Task: estimate the LDA result for orthorhombic Ge3Ga2Si31 in Fmm2, #42 (middle pair) (remark: doubtful: it includes the strain energy of another functional's geometry).
Answer: E_int of the pair (< 0 for attraction) 0.034 eV

Task: estimate the HSE06 result for the (010) surface of BeHg4Te5 in Cm (8.9 Å film).
Answer: electron affinity χ 3.9 eV

Q: What does PET-OMat-S (machine-learned potential) give for the (100) surface of tetragonal VNbO4 in P-42_1m, #113 (9.4 Å film)?
A: The surface energy per unit area is 0.9 J/m².

Q: What does GAM give for a neutral nickel vacancy (VNi) in hexagonal CsNiBr3 in P6_3/mmc, #194 (30-atom cell)?
A: The total spin magnetic moment of the cell is 7.997 Bohr magnetons and the largest atomic spin magnetic moment is 1.272 Bohr magnetons.